Calculated properties

Task: estimate the r2SCAN result for the (010) face of NiSi (nickel silicide) (Pmmn) (top layer NiSi, then NiSi).
Answer: outer atoms move out from slab middle (Ni) -0.17 Å and outer atoms move out from slab middle (Si) -0.03 Å

Q: What does PBE0 give for the (Al_Zr + v_O) complex in monoclinic ZrO2 (P2_1/c)?
A: The binding energy (positive if they attract) (Al_Zr(0) + v_O(+2) → Al_Zr–v_O(+2)) is 0.98 eV, the binding energy (positive if they attract) (Al_Zr(-1) + v_O(+2) → Al_Zr–v_O(+1)) is 1.20 eV, the binding energy (positive if they attract) (Al_Zr(-1) + v_O(+1) → Al_Zr–v_O(0)) is 0.63 eV and the binding energy (positive if they attract) (Al_Zr(-1) + v_O(0) → Al_Zr–v_O(-1)) is 0.10 eV.

Q: What does HSE06 give for the (100) face of Sr2CuF6 (strontium copper fluoride) (Cmce) (top layer a half-occupied layer of Cu, then 2 F, from the bulk band edges)?
A: The electron affinity is 3.89 eV.

Task: estimate the HSE06 result for the (Sr_Hf + Y_Hf) complex in monoclinic HfO2 (P2_1/c).
Answer: net spin moment (charge -3) 0 μB

Q: What does r²SCAN+rVV10 give for the (11-1) face of K4Ge(P2S6)2 (C2/c) (top layer S, then a half-occupied layer of K, S, S and K, from the bulk band edges)?
A: The ionization energy is 5.46 eV.

Task: estimate the r2SCAN result for the (101) face of Sc3As2 (scandium arsenide) (Pnma) (top layer Sc, then Sc and ScAs2).
Answer: work function 3.07 eV

Q: What does r2SCAN give for the (021) surface of B33 HfNi (Cmcm) (ending in Hf over Hf)?
A: The work function is 3.91 eV.

Task: estimate the r²SCAN with HSE06 band edges result for C on Al's site in Al3BC3 (P63cm) (site 4b at 1/3 2/3 0.03).
Answer: transition level above valence band (+1/0) 1.70 eV and transition level below conduction band (+1/0) 0.87 eV